Task: estimate the rev-vdW-DF2 result for Bi2PTe3I3 (P31m).
Answer: crystallographic density Dx 6.21 g/cc and E_hull (compound itself excluded from the hull) 46 meV/atom

Q: What does DFT (r2SCAN) give for the (120) NaLi₂Zr₃Se₄S₂ surface (No. 70)?
A: The work function φ is 3.57 eV.

Q: What does DFT (r2SCAN) give for the (110) Ca₃Cr₂Si₃O₁₂ surface (No. 230)?
A: The ionisation energy is 4.72 eV.

Q: What does hybrid DFT (HSE06) give for CsPaI6 (R-3m)?
A: The computed Eg is 2.22 eV.